At the DFT-r2SCAN level, half-Heusler ZrCoSb (110) (thickness t = 8.6 Å) shows a VBM depth below vacuum of 4.1 eV.

According to DFT-PBE, nickel (110) in Fm-3m (thickness t = 4.9 Å) has a magnetic moment per atom of 0.7 μB per atom.

At the DFT-PBEsol level, a neutral lanthanum monovacancy in A-type lanthanum(III) oxide (supercell size: 30 atoms) shows a total spin magnetic moment of the cell of 2.996 μB and a max. atomic spin moment ms of 0.246 μB.

According to DFT-PBE, a neutral Ti vacancy in TiTaNi4 in F-43m (24-atom cell, from the pure elements) has a defect formation enthalpy ΔHf of 2.0 eV.